With PW91, we obtain for Ca1 P4 Pd4 Zr1 (C2/m, monoclinic) (-1% biaxial strain in the (100) plane) a calculated bandgap of 0.00 eV. With PBE+D3(BJ), we obtain for S1 Se2 (C2, monoclinic) (-1% biaxial strain in the (001) plane) (remark: doubtful) an average high-frequency dielectric constant of 14.09 and an orientationally averaged refractive index in the long-wavelength limit of 3.753.